1. polar orthorhombic (Pca21) ZrO2 with Zn on 3.12% of the cation sites and compensating vacancies on 1.56% of the O sites, clamped to the polar phase's (001) plane at -2% biaxial strain, in its own lowest orientation, one quasi-random Zr31ZnO63 cell: HSE06 on r2SCAN+rVV10 geometries (remark: not checked against measurements) highest filled level relative to the polar Pca21 film's (aligned at the anions) -0.02 eV, lowest empty level relative to the polar Pca21 film's (aligned at the anions) -0.04 eV
2. encounter complex in the gas-phase protolytic reaction of SiBr(OH)$_{3}$ with H$_{2}$O yielding Si(OH)$_{4}$ and HBr, singlet: PW6B95-D3(BJ)//ωB97X-D3(BJ) (remark: not checked against measurements) enthalpy at 298 K relative to the separated reactants -26.4 kJ/mol
3. a-InGaZnO (In:Ga:Zn = 1:1:2), O atom (neighbours Zn at 1.87 Å (which has 3 O), Zn at 1.96 Å (4 O), Zn at 1.97 Å (5 O), In at 2.26 Å (5 O); 2.96 Å from the defect) at an O vacancy (charge +2; the missing O was bonded to 1 Ga and 2 Zn; nearest metals Zn at 2.4 Å, Zn at 2.5 Å, Ga at 3.0 Å, Zn at 3.1 Å and Ga at 3.3 Å): LAK on r2SCAN geometries (remark: such values missed their lab check; a learned potential made the glass) quadrupole coupling C_Q of ¹⁷O 2.35 MHz, field-gradient asymmetry η 0.56
4. the second transition state in the aqueous cleavage of the Si-Ge bond of SiF3-Ge(GeH3)3 (a cluster model of SiGe) by water, 3 further explicit waters, in pure water, associative path; at this point: Si-Ge breaks: B3LYP-D4/C-PCM Si-Ge distance (bond to the leaving group) 3.176 Å, magnitude of the imaginary frequency 76 cm-1
5. BN [F-43m], interstitial H, net spin 1 μB at charge 0 and 0 μB at charge -1, in a metastable form at charge -1: r2SCAN meta-GGA (remark: such energies were too low in their lab check) vertical photoionization energy (electron release from charge -1) 1.39 eV, vertical emission energy if radiative (hole capture at charge -1) 3.61 eV
6. N vacancy with added H near the Al$_{2}$O$_{3}$/GaN(0001) interface, 4.1 Å into the GaN from interface 1, the Ga face, (0001), of GaN against Al2O3: HSE06 hybrid DFT (remark: one site in one model; a metastable level; this method missed its lab check) transition level above valence band of GaN (+1/0) 1.98 eV
7. bare Ag(111), ordered monolayer of the thiol C6HF5S (R-SH → RS* + ½ H2, R = pentafluorophenyl), 3.97 molecules per nm², 2 per cell: r2SCAN+rVV10 on rev-vdW-DF2 geometries (remark: this kind of calculation missed its lab check; without the metal adatoms that real thiolates bind; such changes were mostly too negative) change in work function on coating 1.08 eV
8. a-InGaZnO (In:Ga:Zn = 4:1:1), O atom (bonded to 3 In; 3.45 Å from the defect) at an O vacancy holding one H (charge -1; as H on metal; the missing O was bonded to 4 In; nearest metals In at 1.6 Å, In at 2.0 Å, In at 2.3 Å, In at 2.7 Å and In at 3.8 Å): r2SCAN meta-GGA (remark: such values missed their lab check; a learned potential made the glass; it may ionize in a larger cell; metals trap two of the electrons, and in HSE06 such forms are almost never as stable as charge +1) quadrupole coupling C_Q of ¹⁷O 4.85 MHz, field-gradient asymmetry η 0.64
9. AlHI adsorbed on Al/Cu-terminated η2-CuAl(001) (axes b < c < a): optB88-vdW//rev-vdW-DF2 (remark: the same calculation in rev-vdW-DF2 missed its lab check) formation energy (against Al(s) and HI(g)) -2.14 eV
10. missing O atom with N added, near the boundary of amorphous Al$_{2}$O$_{3}$ on amorphous InGaZnO$_{4}$, 1.2 Å into the amorphous Al2O3 from interface 1: r2SCAN meta-GGA (remark: one site in one model; includes a wider rearrangement of the stack; a lower state of another sort isn't counted; a lower structure may be missing; the passivant doesn't stay bonded at the defect; an unsure charge correction; not checked against measurements) binding energy (positive if bound) relative to a free N atom (Fermi level at the VBM of amorphous InGaZnO4) 2.67 eV
11. lone W adatom on the Sb-alloyed Cu(111) surface, with Sb in 25% of top-layer sites: r2SCAN+rVV10 (remark: this method missed its lab check on metal adatoms; the adatom is metastable, as it's lower once it enters or rearranges the surface; functionals disagree on its spin; the added element's arrangement is assumed) adsorption energy from the free atom (negative if bound) -3.385 eV
12. amorphous oxide of Ga and Zn in the atomic ratio 1:2, Zn atom (bonded to 4 O; 3.69 Å from the defect) at an O vacancy (charge +2; the missing O was bonded to 1 Ga and 3 Zn; nearest metals Zn at 2.5 Å, Zn at 2.7 Å, Zn at 2.8 Å, Zn at 2.9 Å and Ga at 3.0 Å): r2SCAN meta-GGA (remark: not checked against measurements; a learned potential made the glass; includes a lasting rearrangement of the glass; without the cell's charged background, about 0.2 eV higher per unit of positive charge; with the core hole its sign may differ) initial-state Zn 1s binding-energy shift (relative to its element's mean in the defect-free film) -0.07 eV, initial-state Zn 1s binding-energy shift (relative to the same atom without the defect) -0.20 eV